Simulation summary

Calculations on TaRu3 (Pm-3m) with r²SCAN yield an elastic constant C44 of 184.6 GPa, a Poisson's ratio (Hill average) of 0.301, a longitudinal speed of sound in a polycrystal of 5.898 km/s, a transverse speed of sound in a polycrystal of 3.149 km/s and an elastic Debye temperature of 429.4 K.